Formula, Space group, Theory, Result
NpP2ClO8, C2/m, DFT (r2SCAN), shortest P–O bond length 1.52 Å; shortest Cl–O bond length 1.94 Å; shortest Np–O bond length 2.11 Å
Sc3AgAl3Si2, P-62m, DFT (r2SCAN), shortest Al–Si bond length 2.55 Å; shortest Ag–Al bond length 2.63 Å; shortest Sc–Ag bond length 2.81 Å
KCaTmBr6, P-31c, r2SCAN+rVV10, shortest Tm–Br bond length 2.75 Å; shortest Ca–Br bond length 2.88 Å; shortest K–Br bond length 3.23 Å
Pd3Au2Ga8, Cmmm, DFT (r2SCAN), shortest Au–Ga bond length 2.57 Å; shortest Pd–Ga bond length 2.60 Å
KDy(SO4)2·H2O, P21/c, DFT (r2SCAN), shortest H–O bond length 0.97 Å; shortest S–O bond length 1.46 Å; shortest Dy–O bond length 2.29 Å; shortest K–O bond length 2.69 Å
C4H8O2, P-1, r2SCAN+rVV10, shortest C–H bond length 1.09 Å; shortest C–O bond length 1.21 Å
La4CrOS6, Cm, DFT (r2SCAN), shortest La–O bond length 2.36 Å; shortest Cr–S bond length 2.43 Å; shortest La–S bond length 2.82 Å
Ac3GaSi3, Imm2, DFT (r2SCAN), Si–Si nearest-neighbor distance 2.47 Å; shortest Ga–Si bond length 2.48 Å; shortest Ac–Si bond length 3.27 Å